Computed values

At the HSE06 on r²SCAN geometries level, an O atom (bonded to 1 In, 1 Ga and 1 Zn; 1.98 Å from the defect) at interstitial H (charge +1; as a hydroxyl; nearest metals Zn at 2.3 Å, In at 2.5 Å, Zn at 2.8 Å, In at 2.9 Å and Zn at 3.1 Å) in amorphous InGaZnO4 cooled from the melt at 270 K/ps (remark: such values missed their lab check; a learned potential made the glass) shows a C_Q (e²qQ/h) of ¹⁷O of 5.03 MHz. According to HSE06 on r²SCAN geometries, an O atom (bonded to 4 Zn; to 3 Zn without the defect; 2.55 Å from the defect) at an O vacancy holding one H (charge -1; as H on metal; the missing O was bonded to 1 In and 3 Zn; nearest metals Zn at 1.5 Å, Zn at 1.8 Å, In at 2.0 Å, Zn at 2.5 Å and Zn at 3.1 Å) in amorphous InZnO_x (In/Zn = 1/3) (remark: such values missed their lab check; a learned potential made the glass; it may ionize in a larger cell; metals trap two of the electrons, and in HSE06 such forms are almost never as stable as charge +1) has a C_Q (e²qQ/h) of ¹⁷O of 4.07 MHz. At the HSE06 on r²SCAN geometries level, an O atom (bonded to 4 In at 2.15 to 2.34 Å) in In2O3 (amorphous) (defect-free quenched configuration #3) (remark: such values missed their lab check; a learned potential made the glass) shows a C_Q (e²qQ/h) of ¹⁷O of 1.83 MHz. According to HSE06 on r²SCAN geometries, an O atom (bonded to 2 In and 1 Ga; 2.61 Å from the defect) at interstitial H (charge +1; as a hydroxyl; nearest metals Zn at 2.5 Å, In at 2.6 Å, Ga at 2.6 Å, In at 2.7 Å and In at 3.0 Å) in amorphous indium gallium zinc oxide with an atomic ratio of In:Ga:Zn = 4:1:1 (remark: such values missed their lab check; a learned potential made the glass) has a C_Q (e²qQ/h) of ¹⁷O of 5.08 MHz. According to r²SCAN, an O atom (bonded to 1 In, 1 Ga and 1 Zn; 3.81 Å from the defect) at an O vacancy holding one H (charge -1; as H on metal; the missing O was bonded to 1 In, 1 Ga and 1 Zn; nearest metals Ga at 1.6 Å, In at 2.2 Å, Zn at 2.9 Å, In at 3.3 Å and In at 3.5 Å) in amorphous In-Ga-Zn oxide (In:Ga:Zn = 5:1:6) (remark: such values missed their lab check; a learned potential made the glass; it may ionize in a larger cell; metals trap two of the electrons, and in HSE06 such forms are almost never as stable as charge +1) has a C_Q (e²qQ/h) of ¹⁷O of -4.43 MHz and a quadrupolar asymmetry parameter ηQ of 0.58. According to HSE06 on r²SCAN geometries, an O atom (bonded to 3 In at 2.10 to 2.13 Å) in amorphous indium gallium zinc oxide with an atomic ratio of In:Ga:Zn = 10:1:1 (defect-free quenched configuration #1) (remark: such values missed their lab check; a learned potential made the glass) has a C_Q (e²qQ/h) of ¹⁷O of 6.38 MHz. According to r²SCAN, an O atom (bonded to 1 In, 1 Ga and 1 Zn; 3.76 Å from the defect) at an O vacancy holding one H (charge +1; as H on metal; the missing O was bonded to 1 Ga and 2 Zn; nearest metals Ga at 1.7 Å, Zn at 1.9 Å, Zn at 2.9 Å, Ga at 3.4 Å and Zn at 3.4 Å) in amorphous In-Ga-Zn oxide (In:Ga:Zn = 1:1:4) (remark: such values missed their lab check; a learned potential made the glass) has a C_Q (e²qQ/h) of ¹⁷O of 5.13 MHz and a quadrupolar asymmetry parameter ηQ of 0.40. At the r²SCAN with semicore states level, an O atom (bonded to 2 In and 1 Ga at 1.83 to 2.19 Å) in amorphous indium gallium zinc oxide with an atomic ratio of In:Ga:Zn = 3:2:1 (defect-free quenched configuration #1) (remark: such values missed their lab check; a learned potential made the glass) shows a C_Q (e²qQ/h) of ¹⁷O of 3.49 MHz. At the HSE06 on r²SCAN geometries level, an O atom (bonded to 3 Ga; 2.59 Å from the defect) at an O vacancy (charge +2; the missing O was bonded to 3 Ga; nearest metals Ga at 2.2 Å, Ga at 2.2 Å, Ga at 2.8 Å, Ga at 3.3 Å and Zn at 3.4 Å) in amorphous GaZnO_x (Ga/Zn = 2/1) (remark: such values missed their lab check; a learned potential made the glass; includes a lasting rearrangement of the glass) shows a C_Q (e²qQ/h) of ¹⁷O of 6.72 MHz. At the r²SCAN with semicore states level, an O atom (bonded to 1 In and 2 Zn at 1.95 to 2.03 Å) in amorphous indium gallium zinc oxide with an atomic ratio of In:Ga:Zn = 1:3:6 (defect-free quenched configuration #4) (remark: such values missed their lab check; a learned potential made the glass) shows a C_Q (e²qQ/h) of ¹⁷O of 6.02 MHz. According to r²SCAN, an O atom (bonded to 3 In; 2.47 Å from the defect) at interstitial H (charge -1; as a hydroxyl; nearest metals Ga at 2.3 Å, In at 2.7 Å, In at 2.7 Å, Zn at 3.1 Å and In at 3.2 Å) in amorphous indium gallium zinc oxide with an atomic ratio of In:Ga:Zn = 3:1:2 (remark: such values missed their lab check; a learned potential made the glass; metals trap two of the electrons, and in HSE06 such forms are almost never as stable as charge +1; includes a lasting rearrangement of the glass) has a C_Q (e²qQ/h) of ¹⁷O of 5.22 MHz and a quadrupolar asymmetry parameter ηQ of 0.43. At the LAK on r²SCAN geometries level, an O atom (bonded to 4 Zn; 3.92 Å from the defect) at interstitial H (charge -1; as a hydroxyl; nearest metals Zn at 2.5 Å, In at 2.6 Å, Zn at 2.6 Å, Zn at 2.9 Å and Zn at 3.0 Å) in amorphous In-Ga-Zn oxide (In:Ga:Zn = 1:1:2) (remark: such values missed their lab check; a learned potential made the glass; it may ionize in a larger cell; metals trap two of the electrons, and in HSE06 such forms are almost never as stable as charge +1; includes a lasting rearrangement of the glass) shows a C_Q (e²qQ/h) of ¹⁷O of 2.23 MHz. According to r²SCAN, an O atom (bonded to 1 In, 1 Ga and 1 Zn; 2.62 Å from the defect) at an O vacancy holding two H (charge 0; as two H on metals; the missing O was bonded to 2 Ga and 1 Zn; nearest metals Ga at 1.9 Å, Ga at 2.0 Å, Zn at 2.2 Å, Ga at 3.1 Å and Ga at 3.2 Å) in amorphous indium gallium zinc oxide with an atomic ratio of In:Ga:Zn = 1:3:2 (remark: such values missed their lab check; a learned potential made the glass) has a C_Q (e²qQ/h) of ¹⁷O of 4.83 MHz and a quadrupolar asymmetry parameter ηQ of 0.26. At the r²SCAN level, an O atom (bonded to 2 In and 1 Zn at 1.92 to 2.06 Å) in amorphous indium gallium zinc oxide with an atomic ratio of In:Ga:Zn = 5:1:3 (defect-free quenched configuration #4) (remark: such values missed their lab check; a learned potential made the glass) shows a C_Q (e²qQ/h) of ¹⁷O of 4.62 MHz and a quadrupolar asymmetry parameter ηQ of 0.47. At the HSE06 on r²SCAN geometries level, an O atom (bonded to 2 In and 2 Zn; 2.68 Å from the defect) at an O vacancy (charge 0; the missing O was bonded to 2 In and 1 Zn; nearest metals In at 1.7 Å, Zn at 2.0 Å, In at 2.2 Å, In at 3.1 Å and Zn at 3.8 Å) in amorphous InZnO_x (In/Zn = 1/1) (remark: such values missed their lab check; a learned potential made the glass) shows a C_Q (e²qQ/h) of ¹⁷O of 4.07 MHz. At the HSE06 on r²SCAN geometries level, an O atom (bonded to 3 Ga; 2.97 Å from the defect) at interstitial H (charge -1; as a hydroxyl; nearest metals Ga at 2.3 Å, Ga at 2.5 Å, Ga at 2.6 Å, Ga at 2.9 Å and Ga at 3.2 Å) in Ga2O3 (amorphous) (remark: such values missed their lab check; a learned potential made the glass; metals trap two of the electrons, and in HSE06 such forms are almost never as stable as charge +1; includes a lasting rearrangement of the glass; the sign means little, as η is near 1) shows a C_Q (e²qQ/h) of ¹⁷O of -5.22 MHz. According to LAK on r²SCAN geometries, an O atom (bonded to 2 In and 1 Ga; to 3 In and 1 Ga without the defect; 2.52 Å from the defect) at an O vacancy holding one H (charge -1; as H on metal; the missing O was bonded to 2 In and 1 Ga; nearest metals In at 2.0 Å, In at 2.0 Å, In at 3.4 Å, In at 3.4 Å and In at 3.5 Å) in amorphous In-Ga oxide (In:Ga = 3:1) (remark: such values missed their lab check; a learned potential made the glass; metals trap two of the electrons, and in HSE06 such forms are almost never as stable as charge +1) has a C_Q (e²qQ/h) of ¹⁷O of 3.24 MHz. According to LAK on r²SCAN geometries, an O atom (bonded to 3 In and 1 Zn; 3.55 Å from the defect) at an O vacancy holding two H (charge +2; as one H on metal and a hydroxyl; the missing O was bonded to 3 In; nearest metals In at 2.1 Å, In at 2.1 Å, In at 2.3 Å, In at 3.4 Å and In at 3.6 Å) in amorphous InZnO_x (In/Zn = 5/1) (remark: such values missed their lab check; a learned potential made the glass; includes a lasting rearrangement of the glass) has a C_Q (e²qQ/h) of ¹⁷O of -0.72 MHz. At the r²SCAN level, an O atom (bonded to 1 In and 3 Zn; to 1 In, 1 Ga and 2 Zn without the defect; 3.92 Å from the defect) at an O vacancy holding two H (charge +2; as one H on metal and a hydroxyl; the missing O was bonded to 1 In, 1 Ga and 2 Zn; nearest metals Ga at 1.8 Å, Zn at 2.1 Å, In at 2.5 Å, Zn at 2.9 Å and Zn at 3.5 Å) in amorphous indium gallium zinc oxide with an atomic ratio of In:Ga:Zn = 4:2:3 (remark: such values missed their lab check; a learned potential made the glass; the sign means little, as η is near 1) shows a C_Q (e²qQ/h) of ¹⁷O of -1.80 MHz and a quadrupolar asymmetry parameter ηQ of 0.91. At the LAK on r²SCAN geometries level, an O atom (bonded to 3 In and 1 Ga; 2.41 Å from the defect) at interstitial H (charge -1; as H on metal; nearest metals In at 1.8 Å, In at 2.2 Å, Ga at 2.3 Å, In at 2.6 Å and Ga at 3.5 Å) in amorphous InGaO_x (In/Ga = 2/1) (remark: such values missed their lab check; a learned potential made the glass; usually not the lowest form at this charge) shows a C_Q (e²qQ/h) of ¹⁷O of 1.40 MHz. According to LAK on r²SCAN geometries, an O atom (of a hydroxyl; neighbours Ga at 1.89 Å (which has 4 O), Zn at 2.17 Å (5 O), In at 2.19 Å (5 O); H at 1.012 Å; 1.01 Å from the defect) at interstitial H (charge +1; as a hydroxyl; nearest metals Ga at 2.5 Å, In at 2.6 Å, In at 2.6 Å, Zn at 2.8 Å and In at 2.9 Å) in amorphous indium gallium zinc oxide with an atomic ratio of In:Ga:Zn = 2:1:1 (remark: such values missed their lab check; a learned potential made the glass) has a C_Q (e²qQ/h) of ¹⁷O of -4.73 MHz and a quadrupolar asymmetry parameter ηQ of 0.76. According to r²SCAN, an O atom (bonded to 1 Ga and 3 Zn at 1.82 to 2.40 Å) in amorphous GaZnO_x (Ga/Zn = 1/2) (defect-free quenched configuration #1) (remark: such values missed their lab check; a learned potential made the glass) has a C_Q (e²qQ/h) of ¹⁷O of 3.45 MHz and a quadrupolar asymmetry parameter ηQ of 0.48. According to LAK on r²SCAN geometries, an O atom (bonded to 1 Ga and 2 Zn; 2.16 Å from the defect) at interstitial H (charge +1; as a hydroxyl; nearest metals Zn at 2.4 Å, Zn at 2.5 Å, Zn at 2.5 Å, Zn at 2.6 Å and Zn at 2.6 Å) in amorphous GaZnO_x (Ga/Zn = 1/5) (remark: such values missed their lab check; a learned potential made the glass) has a C_Q (e²qQ/h) of ¹⁷O of 4.72 MHz. At the r²SCAN level, an O atom (bonded to 2 In and 1 Ga; 3.27 Å from the defect) at an O vacancy holding one H (charge +1; as H on metal; the missing O was bonded to 2 In and 1 Ga; nearest metals Ga at 1.7 Å, In at 2.1 Å, In at 2.8 Å, Ga at 3.1 Å and Ga at 3.2 Å) in amorphous InGaO_x (In/Ga = 1/1) (remark: such values missed their lab check; a learned potential made the glass) shows a C_Q (e²qQ/h) of ¹⁷O of 5.32 MHz and a quadrupolar asymmetry parameter ηQ of 0.38.